DFT results

DFT (r2SCAN) gives Ba3Al5 (P63/mmc) an ε_2 at 0.5 eV excluding the intraband (Drude) term of 34, an ε_2 at 0.75 eV excluding the intraband (Drude) term of 43, an ε_2 at 1 eV excluding the intraband (Drude) term of 30, an ε_2 at 1.25 eV excluding the intraband (Drude) term of 21, an ε_2 at 1.5 eV excluding the intraband (Drude) term of 22 and an ε_2 at 2 eV excluding the intraband (Drude) term of 19.